{"compound": "MgSn5Te6", "space_group": "C2/m", "system": "(010) surface, 19.8 Å film", "method": "vdW-DF3-opt1", "electron affinity (EA) [eV]": 4.4}
{"compound": "FeIO₆Sr", "space_group": "P312", "system": "(11-20) face, 10.4 Å film", "method": "BLYP", "remark": "not the ground state", "electron affinity (EA) [eV]": 4.9}
{"compound": "ReSeTe", "system": "Se-site S (site 1 of 2) in a sheet, 1 in 12", "method": "HSE06 hybrid DFT", "remark": "doubtful", "electron affinity (EA) [eV]": 3.6}
{"compound": "CsF₆LiTi", "space_group": "P312", "system": "(11-20) face, 5.3 Å film", "method": "r2SCAN meta-GGA", "electron affinity (EA) [eV]": 3.7}
{"compound": "Ag₂Cl₆Te", "space_group": "R-3", "system": "free-standing 2D crystal, 2 layers", "method": "PBEsol+D3(BJ)", "electron affinity (EA) [eV]": 4.7}
{"compound": "Mg₂Pb₂S₅Sn", "space_group": "R3m", "system": "(11-20) face, 5.9 Å film", "method": "r2SCAN meta-GGA", "electron affinity (EA) [eV]": 3.8}
{"compound": "ZrSnSe4", "system": "sheet", "method": "HSEsol", "electron affinity (EA) [eV]": 6.0}
{"compound": "AsO₃Sb", "system": "neutral antisite As on the Sb sublattice in a sheet, 30-atom cell", "method": "r2SCAN meta-GGA", "remark": "doubtful", "electron affinity (EA) [eV]": 1.8}
{"compound": "Bi₄Sb₂SeTe₈", "system": "free-standing 2D crystal", "method": "MVS", "electron affinity (EA) [eV]": 4.1}
{"compound": "GaIn₇Se₈", "system": "free-standing 2D crystal", "method": "r2SCAN+D3(BJ)-ATM", "remark": "doubtful", "electron affinity (EA) [eV]": 4.2}
{"compound": "Br₂CsF₂Rb", "space_group": "I4mm", "system": "(100) face, 4.2 Å film", "method": "GGA-PBEsol", "electron affinity (EA) [eV]": 2.4}
{"compound": "Cd₄Se₅Sn", "space_group": "I4/mmm", "system": "(100) face, 8.1 Å film", "method": "GGA-PBEsol", "electron affinity (EA) [eV]": 4.2}